Calculated properties

An Os-on-Sn substitution (Os(Sn)) in cassiterite (SnO2) (charge +3, spin 1/2, about D2h symmetry, nucleus: Sn with 6 O at 2.03 to 2.23 Å, 3.8 Å from the atom with the most spin, mean of 4 alike) was studied in hybrid DFT (HSE06) (remark: the isotropic part lacks core polarization), where its isotropic ¹¹⁹Sn hyperfine coupling a equals -14.2 MHz and its axial ¹¹⁹Sn hyperfine coupling b (A∥ = a + 2b) equals -3.50 MHz.